Simulation summary

We ran PBEsol on zircon-type ScPO4 (space group I41/amd, No. 141) (-0.75% uniaxial strain parallel to [110]) and found that its softest optical mode frequency at q = 0 (negative if unstable) is 118.4 cm-1, its ⟨ε_∞⟩ is 3.844 and its orientationally averaged refractive index in the long-wavelength limit is 1.960. When CdHgMg2Se4 (space group Pmm2, No. 25) is calculated with RPBE, the softest optical mode frequency at q = 0 (negative if unstable) is 28.39 cm-1. When Cd3HgSTe3 (space group Pmm2, No. 25) is calculated with PET-OMat-S (machine-learned potential), the softest optical mode frequency at q = 0 (negative if unstable) is 20.51 cm-1. We ran GFN1-xTB (tight binding) on zinc-blende CuCl (space group F-43m) (+1.5% biaxial strain in the (110) plane) and found that its softest optical mode frequency at q = 0 (negative if unstable) is 210.3 cm-1. When SnPb2S3 (space group Immm, No. 71) (+3% equibiaxial strain in (001)) is calculated with PBEsol, the softest optical mode frequency at q = 0 (negative if unstable) is -94.23 cm-1. When Cd3Tl (space group R-3m, No. 166) is calculated with PBE, the softest optical mode frequency at q = 0 (negative if unstable) is 18.77 cm-1. We ran PBEsol on BaCaTi2O6 (space group Fm-3m, No. 225) (+1% equibiaxial strain in (110)) and found that its softest optical mode frequency at q = 0 (negative if unstable) is -177.9 cm-1. We ran PET-OMat-S (machine-learned potential) on W2C (space group Pbcn) and found that its softest optical mode frequency at q = 0 (negative if unstable) is 102.1 cm-1. When CdZnTe2 (space group R3m, No. 160) (+2% equibiaxial strain in (0001)) is calculated with PBE, the softest optical mode frequency at q = 0 (negative if unstable) is 35.18 cm-1. When ScAlO3 (space group R3c, No. 161) (+1.5% equibiaxial strain in (0001)) is calculated with SevenNet-0 (machine-learned potential), the softest optical mode frequency at q = 0 (negative if unstable) is 220.4 cm-1. We ran PBE on AlBNAs (space group R3m) (-2.25% biaxial strain in the (0001) plane, other dimensions held) and found that its softest optical mode frequency at q = 0 (negative if unstable) is 155.9 cm-1. We ran PBE+D3(BJ) on HfZrS4 (space group P-3m1, No. 164) (-0.8% uniaxial strain parallel to [1-100]) and found that its softest optical mode frequency at q = 0 (negative if unstable) is 29.77 cm-1, its ⟨ε_∞⟩ is 9.710 and its orientationally averaged refractive index in the long-wavelength limit is 3.116. When tetradymite-type Sb2SeTe2 (ε_biax = +1.6% in the (0001) plane, all other strains zero) is calculated with PBE+D3(BJ), the softest optical mode frequency at q = 0 (negative if unstable) is 46.98 cm-1. We ran SevenNet-0 (machine-learned potential) on Cs4MgAs2Cl12 (space group R-3m, No. 166) and found that its softest optical mode frequency at q = 0 (negative if unstable) is 22.35 cm-1. When MgGeO3 (space group R32, No. 155) is calculated with SevenNet-0+D3(BJ) (machine-learned potential), the softest optical mode frequency at q = 0 (negative if unstable) is 199.7 cm-1. When a sheet of NbSSe (+2% biaxial strain in its plane) is calculated with PBEsol, the softest optical mode frequency at q = 0 (negative if unstable) is 152.6 cm-1. When SrSnSe3 (space group P63/mmc, No. 194) is calculated with MACE-MPA-0 (machine-learned potential), the softest optical mode frequency at q = 0 (negative if unstable) is -69.33 cm-1. When Ge2TiSnO6 (space group P4mm, No. 99) is calculated with PBEsol, the softest optical mode frequency at q = 0 (negative if unstable) is -169.2 cm-1 and the ⟨ε_∞⟩ is 6.237. We ran Tersoff (force field) on GeSi3 (space group P3m1, No. 156) (pressure: 1 GPa) and found that its softest optical mode frequency at q = 0 (negative if unstable) is 144.1 cm-1. When Ag2NiSn (space group Pm, No. 6) is calculated with PBEsol, the softest optical mode frequency at q = 0 (negative if unstable) is 41.85 cm-1. When ZnTiIr2 (space group Fm-3m, No. 225) (-1.6% equibiaxial strain in (111)) is calculated with PBE, the softest optical mode frequency at q = 0 (negative if unstable) is 162.2 cm-1. We ran PBEsol on KNbO3 (space group C2/m, No. 12) and found that its softest optical mode frequency at q = 0 (negative if unstable) is 27.38 cm-1. When rock-salt ZrN (space group Fm-3m, No. 225) (-2.4% strain along the [110] axis, no transverse cell relaxation) is calculated with PBEsol, the softest optical mode frequency at q = 0 (negative if unstable) is 500.1 cm-1. When ZnGeN2 (space group R3m, No. 160) is calculated with PBE, the softest optical mode frequency at q = 0 (negative if unstable) is 125.5 cm-1.